[DFT (r2SCAN)] TlAgPuS₃ (space group Cmcm): V_zz(Tl) = -5.30 ×10²¹ V/m², Tl-site field-gradient asymmetry parameter = 0.03, V_zz(Ag) = -7.61 ×10²¹ V/m², Ag-site field-gradient asymmetry parameter = 0.08
[DFT (r2SCAN)] Sr₂Ni₂Zn₃ (space group C2/m): σ_abs/V for a small spherical nanoparticle in water at λ = 400–700 nm = 23 μm²/μm³, σ_abs/V for a small spherical nanoparticle in water at λ = 700–1350 nm = 7.1 μm²/μm³
[hybrid DFT (HSE06)] Ge₂S₅ (space group P-1): theoretical band gap E_g = 3.0 eV
[DFT (r2SCAN)] La₂Pd₄Ge₃As (space group P-4m2): stiffness coefficient c11 = 155 GPa, stiffness coefficient c12 = 80.7 GPa, stiffness coefficient c13 = 103 GPa, stiffness coefficient c33 = 152 GPa, stiffness coefficient c44 = 37.0 GPa, stiffness coefficient c66 = 27.6 GPa
[r2SCAN+rVV10] Hf₃TeCl₇ (space group Cm): formation energy per atom = -1.9 eV per atom
[DFT (r2SCAN)] Mg₂Zr₃Ag₂ (space group Cmmm): L* value = 86, CIELAB red-green coordinate a* = 0.00, b* (CIELAB color) = 6, chroma in the CIE L*a*b* colour space = 6
[DFT (r2SCAN)] CsIrWO₆ (space group Imma): unscreened plasma frequency = 0.74 eV, root-mean-square Fermi velocity = 0.98 ×10⁵ m/s, product of resistivity and mean free path = 101 ×10⁻¹⁶ Ω m², minimum plasma frequency = 0.59 eV, largest principal plasma frequency = 0.93 eV, best-axis ρλ = 74.3 ×10⁻¹⁶ Ω m²
[r2SCAN+U+rVV10] Rb6MnCl8 (space group Fm-3m): effective mass of electrons = 0.51 m_0